CdHfF6 [#148] by WC (remark: doubtful: it includes the strain energy of another functional's geometry) → energy of formation -3.1 eV/atom
In2H2FBr3 [#156] by LDA (remark: doubtful: it includes the strain energy of another functional's geometry) → energy of formation -0.8 eV/atom
Ge3Sn4 [#164] by PBEsol → energy of formation 0.1 eV/atom
chalcopyrite AGS [#122] by SCAN → energy of formation -0.6 eV/atom; vs observed: formation enthalpy -302.8 kJ/mol (298 K, EMF)
Ga6AlAsSb6 [#44] by r²SCAN+D3(BJ)-ATM → energy of formation -0.2 eV/atom
WMoIrRh [#47] by OFR2 → energy of formation -0.2 eV/atom
InGa5AsSb5 [P3m1] by SevenNet-l3i5 (machine-learned potential) → energy of formation -0.2 eV/atom
CoNiC2 [#6] by PBEsol → energy of formation 0.5 eV/atom